First-principles data

Compound; Space group; System; Theory; Result; lab value
PtNiTe2; R3m; +2.25% biaxial strain in the (0001) plane, other dimensions held; r2SCAN+rVV10; "near-Fermi-level density of states (DOS, window half-width ≈ 0.2 eV) 0.505 states/eV per atom; mean magnitude of the group velocity on the Fermi surface 6.966 10⁵ m/s"; -
Zn3AgB; No. 191; under an applied pressure of 6 GPa; GGA-PBE; near-Fermi-level density of states (DOS, window half-width ≈ 0.2 eV) 0.196 states/eV per atom; -
α-Fe; -; -; GGA-PBEsol; "near-Fermi-level density of states (DOS, window half-width ≈ 0.2 eV) 0.948 states/eV per atom; mean magnitude of the group velocity on the Fermi surface 4.158 10⁵ m/s; spin polarisation near the Fermi level 44.70 %; Hill-averaged shear modulus G_H 103.1 GPa; isotropic Young's modulus in the Voigt–Reuss–Hill (VRH) scheme 268.1 GPa; c11 326.5 GPa"; shear modulus = 82 GPa (polycrystal, electrolytic), Young's modulus = 211.4 GPa (293 K, soft), C11 = 237 GPa (α, single crystal)
InCuO2; No. 36; under an applied pressure of 2.5 GPa; GGA-PBEsol; near-Fermi-level density of states (DOS, window half-width ≈ 0.2 eV) 0.189 states/eV per atom; -